Calculated properties

MnPd6In in P4/mmm was studied in r2SCAN meta-GGA, where its nearest neighbours (Mn–Pd) equals 2.75 Å, its nearest neighbours (Pd–Pd) equals 2.75 Å and its nearest neighbours (Pd–In) equals 2.79 Å.
the zirconium nickel antimonide ZrNi5Sb in P4/mmm was studied in r2SCAN meta-GGA, where its nearest neighbours (Ni–Sb) equals 2.55 Å, its nearest neighbours (Ni–Ni) equals 2.62 Å and its nearest neighbours (Zr–Ni) equals 2.62 Å.
SrAgScTe3 in C2/m was studied in r2SCAN+rVV10, where its nearest neighbours (Ag–Te) equals 2.80 Å, its nearest neighbours (Sc–Te) equals 2.93 Å and its nearest neighbours (Sr–Te) equals 3.25 Å.
the strontium hafnium niobium oxide Sr2HfNbO6 in C2/m was studied in r2SCAN meta-GGA, where its nearest neighbours (Nb–O) equals 2.03 Å, its nearest neighbours (Hf–O) equals 2.08 Å and its nearest neighbours (Sr–O) equals 2.56 Å.
Within r2SCAN+rVV10, the gold indium antimonide AuInSb in P3m1 is found to have a nearest neighbours (Au–Sb) of 2.78 Å and a nearest neighbours (Au–In) of 2.80 Å.
Within r2SCAN meta-GGA, the scandium manganese germanide ScMn6Ge6 in Immm is found to have a nearest neighbours (Mn–Ge) of 2.49 Å, a nearest neighbours (Ge–Ge) of 2.60 Å and a nearest neighbours (Sc–Ge) of 2.75 Å.
C4H10BrNO in P21/c was studied in r2SCAN+rVV10, where its nearest neighbours (H–N) equals 1.04 Å, its nearest neighbours (C–H) equals 1.09 Å, its nearest neighbours (C–O) equals 1.42 Å and its nearest neighbours (H–Br) equals 2.26 Å.
the potassium thallium protactinium selenide K3Tl2PaSe6 in C2/m was studied in r2SCAN+rVV10, where its nearest neighbours (Pa–Se) equals 2.79 Å, its nearest neighbours (Tl–Se) equals 3.03 Å and its nearest neighbours (K–Se) equals 3.23 Å.